First-principles data

Q: What does r2SCAN give for Sr2IrAu3Ge4 (P-4m2)?
A: The average Bader volume of Sr is 18.3 Å3, the average Bader volume of Ir is 24.1 Å3, the average Bader volume of Au is 24.9 Å3 and the average Bader volume of Ge is 18.2 Å3.

Task: estimate the r2SCAN result for ZrCoSi2 (Immm).
Answer: average Bader volume of Zr 13.5 Å3, average Bader volume of Co 14.3 Å3 and average Bader volume of Si 15.2 Å3

Task: estimate the r2SCAN+rVV10 result for ordered W0.75Mo0.25Te0.5SeS0.5 (#156).
Answer: average Bader volume of W 14.8 Å3, average Bader volume of Mo 13.2 Å3, average Bader volume of Te 27.2 Å3, average Bader volume of Se 24.1 Å3 and average Bader volume of S 22.4 Å3

Task: estimate the r2SCAN+U result for lanthanum manganese oxide (LaMnO3) (#62).
Answer: average Bader volume of La 17.5 Å3, average Bader volume of Mn 7.5 Å3 and average Bader volume of O 11.9 Å3

Q: What does r2SCAN+U give for Cs2USeBr5 (#107)?
A: The average Bader volume of Cs is 40.2 Å3, the average Bader volume of U is 19.1 Å3, the average Bader volume of Se is 42.1 Å3 and the average Bader volume of Br is 40.4 Å3.

Task: estimate the r2SCAN+rVV10 result for yttrium silver tin chloride (YAg2SnCl8) (#10).
Answer: average Bader volume of Ag 19.0 Å3, average Bader volume of Y 14.1 Å3, average Bader volume of Sn 17.4 Å3 and average Bader volume of Cl 30.1 Å3

Task: estimate the r2SCAN+rVV10 result for Cs2RbKBr4 (P2/m).
Answer: average Bader volume of Cs 40.4 Å3, average Bader volume of Rb 29.4 Å3, average Bader volume of K 23.2 Å3 and average Bader volume of Br 48.6 Å3

Q: What does r2SCAN give for V4CrAl (P2/m)?
A: The average Bader volume of V is 13.0 Å3, the average Bader volume of Cr is 14.0 Å3 and the average Bader volume of Al is 14.9 Å3.

Task: estimate the r2SCAN result for ordered Mg0.25Zn1.75Rh (#2).
Answer: average Bader volume of Mg 5.4 Å3, average Bader volume of Rh 18.2 Å3 and average Bader volume of Zn 12.8 Å3

Task: estimate the r2SCAN result for lanthanum cobalt silicide (LaCo4Si4) (#87).
Answer: average Bader volume of La 21.4 Å3, average Bader volume of Co 12.7 Å3 and average Bader volume of Si 14.0 Å3

Task: estimate the r2SCAN result for the Ni-Cu compound Ni2Cu3 (#166).
Answer: average Bader volume of Ni 10.9 Å3 and average Bader volume of Cu 11.1 Å3

Q: What does r2SCAN give for K2Ge(IO3)6 (#148)?
A: The average Bader volume of K is 19.6 Å3, the average Bader volume of Ge is 6.1 Å3, the average Bader volume of I is 16.0 Å3 and the average Bader volume of O is 14.9 Å3.

Task: estimate the r2SCAN result for La2HfN2Te2 (#139).
Answer: average Bader volume of La 20.7 Å3, average Bader volume of Hf 11.5 Å3, average Bader volume of N 14.4 Å3 and average Bader volume of Te 39.3 Å3

Q: What does r2SCAN+rVV10 give for C6H14O2S2 (#2)?
A: The average Bader volume of C is 9.4 Å3, the average Bader volume of H is 6.0 Å3, the average Bader volume of O is 17.0 Å3 and the average Bader volume of S is 18.0 Å3.

Q: What does r2SCAN give for the Y-Ni-Al compound YNi2Al5 (#71)?
A: The average Bader volume of Y is 16.4 Å3, the average Bader volume of Ni is 29.4 Å3 and the average Bader volume of Al is 10.8 Å3.

Q: What does r2SCAN give for CaAgSn2 (I4/mmm)?
A: The average Bader volume of Ca is 13.8 Å3, the average Bader volume of Ag is 23.3 Å3 and the average Bader volume of Sn is 29.7 Å3.

Task: estimate the r2SCAN result for lanthanum gold fluoride (LaAu3F12) (#167).
Answer: average Bader volume of La 17.1 Å3, average Bader volume of Au 19.5 Å3 and average Bader volume of F 14.9 Å3

Task: estimate the r2SCAN result for the Pd-Pt-Ag compound Pd9PtAg2 (#123).
Answer: average Bader volume of Pd 15.2 Å3, average Bader volume of Pt 16.9 Å3 and average Bader volume of Ag 14.9 Å3

Q: What does r2SCAN give for Au4InSn5 (Immm)?
A: The average Bader volume of Au is 27.0 Å3, the average Bader volume of In is 25.6 Å3 and the average Bader volume of Sn is 24.4 Å3.

Q: What does r2SCAN+rVV10 give for C10H8Br2N2Pd (#15)?
A: The average Bader volume of N is 11.5 Å3, the average Bader volume of H is 6.0 Å3, the average Bader volume of Pd is 18.2 Å3, the average Bader volume of C is 10.0 Å3 and the average Bader volume of Br is 37.4 Å3.

Q: What does r2SCAN+rVV10 give for C3H6N4O (P21/c)?
A: The average Bader volume of C is 7.8 Å3, the average Bader volume of H is 5.3 Å3, the average Bader volume of O is 16.8 Å3 and the average Bader volume of N is 12.6 Å3.

Q: What does r2SCAN+rVV10 give for C12H10O4S2 (#2)?
A: The average Bader volume of C is 9.3 Å3, the average Bader volume of H is 6.0 Å3, the average Bader volume of O is 16.0 Å3 and the average Bader volume of S is 23.3 Å3.

Q: What does r2SCAN+U+rVV10 give for uranium vanadium iodide (UVI6) (#12)?
A: The average Bader volume of U is 21.6 Å3, the average Bader volume of V is 13.1 Å3 and the average Bader volume of I is 47.7 Å3.

Q: What does r2SCAN give for LaSnSi (Cmcm)?
A: The average Bader volume of La is 23.9 Å3, the average Bader volume of Sn is 31.4 Å3 and the average Bader volume of Si is 25.6 Å3.

Q: What does r2SCAN give for MgHf2Pt9 (P4/mmm)?
A: The average Bader volume of Mg is 5.0 Å3, the average Bader volume of Hf is 11.2 Å3 and the average Bader volume of Pt is 18.0 Å3.

Q: What does r2SCAN give for the Ca-Sc-Zn compound Ca3ScZn4 (#123)?
A: The average Bader volume of Ca is 15.2 Å3, the average Bader volume of Sc is 13.1 Å3 and the average Bader volume of Zn is 30.6 Å3.

Q: What does r2SCAN give for La (#166)?
A: The average Bader volume of La is 37.5 Å3.

Task: estimate the r2SCAN result for Ti2GeC (#166).
Answer: average Bader volume of Ti 9.3 Å3, average Bader volume of Ge 21.9 Å3 and average Bader volume of C 13.1 Å3

Q: What does r2SCAN give for the Zr-Fe-Ru compound Zr4Fe3Ru (#123)?
A: The average Bader volume of Zr is 14.1 Å3, the average Bader volume of Fe is 18.0 Å3 and the average Bader volume of Ru is 21.5 Å3.

Q: What does r2SCAN+rVV10 give for strontium indium chloride (SrIn2Cl8) (#13)?
A: The average Bader volume of Sr is 18.5 Å3, the average Bader volume of In is 16.6 Å3 and the average Bader volume of Cl is 32.7 Å3.

Task: estimate the r2SCAN result for KGd(CO3)2 (#15).
Answer: average Bader volume of K 19.4 Å3, average Bader volume of Gd 14.2 Å3, average Bader volume of C 3.2 Å3 and average Bader volume of O 15.6 Å3

Task: estimate the r2SCAN result for ZnTeO4 (#60).
Answer: average Bader volume of Zn 8.9 Å3, average Bader volume of Te 8.7 Å3 and average Bader volume of O 12.4 Å3